First-principles data

scalar-relativistic r2SCAN run on an isolated pair of neutral Cd and Au atoms, lowest electronic state found, relative to the separate atoms (remark: not checked against measurements) finished: interaction energy at a separation of 0.4 Å = 8354.0 eV, interaction energy at a separation of 0.45 Å = 5816.1 eV, interaction energy at a separation of 0.5 Å = 4180.0 eV, interaction energy at a separation of 0.6 Å = 2316.8 eV, interaction energy at a separation of 0.7 Å = 1334.6 eV, interaction energy at a separation of 0.8 Å = 787.9 eV